rhombohedral CdAt<sub>2</sub> (space group R-3m), at 2 GPa / optB88-vdW / lowest ω<sub>opt</sub>(Γ) (< 0 if imaginary): 42.60 1/cm
rhombohedral RbSnAs (space group R3m) / HSE12 / effective mass of electrons: 0.10 m_e
orthorhombic Sc<sub>2</sub>AlN<sub>3</sub> (space group Pmmm) / HLE17 / direction-averaged hole mass m<sub>h</sub> (harmonic mean): 0.381 m_e
FeZn (space group Pm-3m) / LDA / E<sub>f</sub>: 0.07 eV/atom